First-principles data

| compound | case | method | remark | result |
|---|---|---|---|---|
| ligand-exchange pathway from TiI₄ + Al(C₂H₅)₃ to Ti(C₂H₅)I₃ + Al(C₂H₅)₂I in the gas phase | - | transition-state theory with Eckart tunneling on ωB97M-V//ωB97X-D3(BJ) | not checked against measurements; overstated, as the saddle lies below the reactants | log10 per-collision reaction probability (HPL, 100 °C) -5.0; log10 per-collision reaction probability (HPL, 200 °C) -5.3; log10 per-collision reaction probability (HPL, 300 °C) -5.5; log10 per-collision reaction probability (HPL, 400 °C) -5.6 |
| vapor-phase oxidative addition (OA) step RhCl(PF₃) + NH₃ → RhH(NH₂)Cl(PF₃) | - | transition-state theory with Eckart tunneling on ωB97M-V//ωB97X-D3(BJ) | this method missed its lab check on rates; needs a change of spin, so may be far slower; may be far slower at low pressure | log10 P_rxn (per collision, singlet channel, T = 100 °C, high-pressure limit) -7.5; log10 P_rxn (per collision, singlet channel, T = 200 °C, high-pressure limit) -7.0; log10 P_rxn (per collision, singlet channel, T = 300 °C, high-pressure limit) -6.5; log10 P_rxn (per collision, singlet channel, T = 400 °C, high-pressure limit) -6.2 |
| gas-phase addition pathway from MoOF₄ + BCl₃ to Mo(BCl₂O)ClF₄ | - | transition-state theory with Eckart tunneling on ωB97M-V//ωB97X-D3(BJ) | not checked against measurements; may be far slower at low pressure | log10 per-collision reaction probability (HPL, 100 °C) -14.5; log10 per-collision reaction probability (HPL, 200 °C) -12.6; log10 per-collision reaction probability (HPL, 300 °C) -11.3; log10 per-collision reaction probability (HPL, 400 °C) -10.4 |
| clean Mo(110) surface | reaction [O]* + Mo(CO)6 → [O]Mo(CO)5* + CO at a full inhibitor layer of CF3COOH (bound by CF3COOH → C2OF3* + O* + ½ H2; 3.9 per nm²), less one molecule per cell,, cell footprint 1.54 nm², gas pressure set to 10 Pa | transition-state theory on optB88-vdW//r2SCAN+rVV10 | not checked against measurements; no saddle was found; the products lie above the transition state; with estimated vibrations | log10 of the probability of reaction per gas-surface collision at 250 °C -8.2 |
| gas-phase ligand exchange Ni(EtCp)2 + AlH3 → NiH(EtCp) + AlH2(EtCp) | - | transition-state theory with Eckart tunneling on ωB97M-V//ωB97X-D3(BJ) | not checked against measurements; in ωB97M-V at 300 °C it's limited by the products' separation, so only an upper bound; overstated, as the saddle lies below the reactants | log10 per-collision reaction probability (HPL, 100 °C) -8.6; log10 per-collision reaction probability (HPL, 200 °C) -6.2; log10 per-collision reaction probability (HPL, 300 °C) -4.9; log10 per-collision reaction probability (HPL, 400 °C) -4.5 |
| gas-phase silylation TiCpCl3 + SiH4 → Ti(SiH3)Cl3 + CpH | - | transition-state theory with Eckart tunneling on ωB97M-V//ωB97X-D3(BJ) | not checked against measurements | log10 per-collision reaction probability (HPL, 100 °C) -42.7; log10 per-collision reaction probability (HPL, 200 °C) -34.7; log10 per-collision reaction probability (HPL, 300 °C) -29.4; log10 per-collision reaction probability (HPL, 400 °C) -25.7 |
| gas-phase formation of SiI(CH₃)₃ and HCl from SiCl(CH₃)₃ and HI by protonolysis | - | transition-state theory with Eckart tunneling on ωB97M-V//ωB97X-D3(BJ) | this method missed its lab check on rates | log10 per-collision reaction probability (HPL, 100 °C) -25.7; log10 per-collision reaction probability (HPL, 200 °C) -21.0; log10 per-collision reaction probability (HPL, 300 °C) -18.0; log10 per-collision reaction probability (HPL, 400 °C) -15.8 |
| the gas-phase ligand exchange RuCl2(CO)3 + BH3 → RuHCl(CO)3 + BH2Cl | - | transition-state theory with Eckart tunneling on ωB97M-V//ωB97X-D3(BJ) | not checked against measurements; in ωB97M-V at 300 °C it's limited by collisions, so only an upper bound; overstated, as the saddle lies below the reactants | log10 per-collision reaction probability (HPL, 100 °C) 0.0; log10 per-collision reaction probability (HPL, 200 °C) 0.0; log10 per-collision reaction probability (HPL, 300 °C) 0.0; log10 per-collision reaction probability (HPL, 400 °C) 0.0 |
| the gas-phase protolysis Ti(N(CH3)2)4 + N2H4 → Ti(N(CH3)2)3(NH2NH) + HN(CH3)2 | - | transition-state theory with Eckart tunneling on ωB97M-V//ωB97X-D3(BJ) | this method missed its lab check on rates | log10 per-collision reaction probability (HPL, 100 °C) -11.5; log10 per-collision reaction probability (HPL, 200 °C) -10.5; log10 per-collision reaction probability (HPL, 300 °C) -9.7; log10 per-collision reaction probability (HPL, 400 °C) -9.2 |
| amorphous SiO₂ with 4.1 OH/nm² | reaction Ru(PhEt)(Et-chd) → Ru(PhEt)* + Et-chd (Ru(PhEt)(Et-chd) = (1-ethyl-1,4-cyclohexadiene)(ethylbenzene)ruthenium) at a full inhibitor layer of (dimethylamino)trimethylsilane (bound by SiMe3(NMe2) + H* → SiC3H9* + C2H7N; 2.8 per nm²), cell footprint 1.45 nm², gas pressure set to 10 Pa | transition-state theory on rev-vdW-DF2//r2SCAN+rVV10 | not checked against measurements; a higher saddle may lie on the way; from a constrained structure, not a true saddle; one patch of a glass that a learned potential made; the constraint may raise the top; the slab has a lower form; the top is only rough; with estimated vibrations | log10 of the probability of reaction per gas-surface collision at 250 °C -42.4 |
| amorphous HfO₂ with 6.7 OH/nm² | reaction O-H* + Zr(NMe2)4 → O-Zr(NMe2)3* + HNMe2 (Zr(NMe2)4 = tetrakis(dimethylamido)zirconium), cell footprint 1.19 nm², gas pressure set to 10 Pa | transition-state theory on rev-vdW-DF2//r2SCAN+rVV10 | this method missed its lab check on sticking probabilities; an upper limit; no saddle was found; one patch of a glass that a learned potential made; with estimated vibrations | log10 of the probability of reaction per gas-surface collision at 250 °C 0.0 |
| the gas-phase insertion SiH2(CH3)2 + SiH2 → CH3SiH(CH3)SiH3 | - | transition-state theory with Eckart tunneling on ωB97M-V//ωB97X-D3(BJ) | this method missed its lab check on rates; in ωB97M-V at 300 °C it's limited by collisions, so only an upper bound; a lower saddle may exist; overstated, as the saddle lies below the reactants; may be far slower at low pressure | log10 per-collision reaction probability (HPL, 100 °C) 0.0; log10 per-collision reaction probability (HPL, 200 °C) 0.0; log10 per-collision reaction probability (HPL, 300 °C) -0.1; log10 per-collision reaction probability (HPL, 400 °C) -0.3 |
| clean W(110) surface | reaction Mo(PhEt)2 → C16H19Mo* + H* (by C-H scission; Mo(PhEt)2 = bis(ethylbenzene)molybdenum) at a full inhibitor layer of pyridine (bound by pyridine → C5H4N* + ½ H2; 4.7 per nm²), less one molecule per cell,, cell footprint 1.48 nm², gas pressure set to 10 Pa | transition-state theory on r2SCAN+rVV10 | not checked against measurements; a spectator ligand has slipped on or left its metal; a structure isn't fully relaxed; other bonds change too; the inhibitors move aside, over an unknown barrier; with estimated vibrations | log10 of the probability of reaction per gas-surface collision at 250 °C -2.3 |
| gas-phase oxygen transfer Rh(acac)(CO) + N2O → RhO(acac)(CO) + N2 | acac: acetylacetonate | transition-state theory with Eckart tunneling on ωB97M-V//ωB97X-D3(BJ) | this method missed its lab check on rates; spin-contaminated; needs a change of spin, so may be far slower | log10 P_rxn (per collision, singlet channel, T = 100 °C, high-pressure limit) -11.9; log10 P_rxn (per collision, singlet channel, T = 200 °C, high-pressure limit) -10.3; log10 P_rxn (per collision, singlet channel, T = 300 °C, high-pressure limit) -9.3; log10 P_rxn (per collision, singlet channel, T = 400 °C, high-pressure limit) -8.5 |
| clean (100) surface of TiN | reaction [C5H7O2]* + Hf(NMe2)4 → NMe2* + [C5H7O2]Hf(NMe2)3* (Hf(NMe2)4 = tetrakis(dimethylamido)hafnium) at a full inhibitor layer of acetylacetone (enol) (bound by Hacac → C5H7O2* + ½ H2; 3.4 per nm²), cell footprint 1.78 nm², gas pressure set to 10 Pa | transition-state theory on rev-vdW-DF2//r2SCAN+rVV10 | not checked against measurements; from a constrained structure, not a true saddle; with estimated vibrations | log10 of the probability of reaction per gas-surface collision at 250 °C -42.9 |
| the gas-phase silylation Mo(N(CH3)2)4 + SiH4 → Mo(N(CH3)2)3(SiH3) + HN(CH3)2 | - | transition-state theory with Eckart tunneling on ωB97M-V//ωB97X-D3(BJ) (ωB97X-V for some structures) | not checked against measurements; needs a change of spin, so may be far slower | log10 P_rxn (per collision, singlet channel, T = 100 °C, high-pressure limit) -20.9; log10 P_rxn (per collision, singlet channel, T = 200 °C, high-pressure limit) -17.5; log10 P_rxn (per collision, singlet channel, T = 300 °C, high-pressure limit) -15.1; log10 P_rxn (per collision, singlet channel, T = 400 °C, high-pressure limit) -13.4 |
| clean Pt(111) surface | reaction Ru(chd)(CO)3 → C9H7O3Ru* + H* (by C-H scission; Ru(chd)(CO)3 = tricarbonyl(1,3-cyclohexadiene)ruthenium), cell footprint 1.07 nm², gas pressure set to 10 Pa | transition-state theory on r2SCAN+rVV10 | this method missed its lab check on sticking probabilities; its electronic state is in doubt; with estimated vibrations | log10 of the probability of reaction per gas-surface collision at 250 °C 0.0 |
| gas-phase reaction HfCl4 + SiH3OSiOSiH3 → Hf(SiCl(OSiH3)2)Cl3 | second reactant: a molecular model of a twofold Si, which is a silylene; surface modeled: silica | transition-state theory with Eckart tunneling on ωB97M-V//ωB97X-D3(BJ) | not checked against measurements; overstated, as the saddle lies below the reactants | log10 per-collision reaction probability (HPL, 100 °C) -1.7; log10 per-collision reaction probability (HPL, 200 °C) -2.7; log10 per-collision reaction probability (HPL, 300 °C) -3.3; log10 per-collision reaction probability (HPL, 400 °C) -3.7 |
| amorphous Ta₂O₅ with 4.7 OH/nm² | reaction O-H* + MoCl5 → O-MoCl4* + HCl at a full inhibitor layer of bis(dimethylamino)dimethylsilane (bound by SiMe2(NMe2)2 + H* → SiC4H12N* + C2H7N; 3.1 per nm²), less one molecule per cell,, cell footprint 1.27 nm², gas pressure set to 10 Pa | transition-state theory on optB88-vdW//r2SCAN+rVV10 | not checked against measurements; an unconfirmed saddle; one patch of a glass that a learned potential made; other bonds change too; the slab has a lower form; with estimated vibrations | log10 of the probability of reaction per gas-surface collision at 400 °C -0.1 |
| amorphous Si₃N₄ with 4.3 NH₂ and 4.3 NH per 100 Å² of surface | reaction N-H* + MoCl5 → N-MoCl4* + HCl at a full inhibitor layer of butanoic acid (bound by nPrCOOH + NH2* → C4H7O2* + NH3; 4.3 per nm²), cell footprint 1.16 nm², gas pressure set to 10 Pa | transition-state theory on rev-vdW-DF2//r2SCAN+rVV10 | not checked against measurements; from a constrained structure, not a true saddle; its edge-sharing tetrahedra may be unusually reactive; one patch of a glass that a learned potential made; the slab has a lower form; with estimated vibrations | log10 of the probability of reaction per gas-surface collision at 400 °C -16.5 |
| gas-phase formation of RhI(CO)₄ and H₂ from RhH(CO)₄ and HI by protonolysis | - | transition-state theory with Eckart tunneling on ωB97M-V//ωB97X-D3(BJ) | this method missed its lab check on rates | log10 per-collision reaction probability (HPL, 100 °C) -19.1; log10 per-collision reaction probability (HPL, 200 °C) -15.8; log10 per-collision reaction probability (HPL, 300 °C) -13.6; log10 per-collision reaction probability (HPL, 400 °C) -12.0 |
| gas-phase ligand exchange WH2Cp2 + Al(CH3)2Cl → WHCp2Cl + AlH(CH3)2 | - | transition-state theory with Eckart tunneling on ωB97M-V//ωB97X-D3(BJ) | not checked against measurements | log10 per-collision reaction probability (HPL, 100 °C) -20.8; log10 per-collision reaction probability (HPL, 200 °C) -17.8; log10 per-collision reaction probability (HPL, 300 °C) -15.8; log10 per-collision reaction probability (HPL, 400 °C) -14.3 |
| gas-phase reaction Ru(C2H5)Cp(CO)2 + HOSiH2OSiH2OH → Ru(OSiH2OSiH2OH)Cp(CO)2 + C2H6 | second reactant: a molecular model of a pair of neighbouring silanols; surface modeled: silica | transition-state theory with Eckart tunneling on ωB97M-V//ωB97X-D3(BJ) | not checked against measurements; a proton relay through the neighboring OH wasn't searched, and can be far lower; a lower saddle may exist | log10 per-collision reaction probability (HPL, 100 °C) -25.0; log10 per-collision reaction probability (HPL, 200 °C) -21.3; log10 per-collision reaction probability (HPL, 300 °C) -18.9; log10 per-collision reaction probability (HPL, 400 °C) -17.2 |
| gas-phase protolysis Ru(dmpd)2 + HCl → Ru(dmpd)Cl + Hdmpd | Hdmpd: 2,4-dimethyl-1,3-pentadiene, dmpd: 2,4-dimethylpentadienyl | transition-state theory with Eckart tunneling on ωB97M-V//ωB97X-D3(BJ) | this method missed its lab check on rates | log10 per-collision reaction probability (HPL, 100 °C) -10.4; log10 per-collision reaction probability (HPL, 200 °C) -9.1; log10 per-collision reaction probability (HPL, 300 °C) -8.2; log10 per-collision reaction probability (HPL, 400 °C) -7.6 |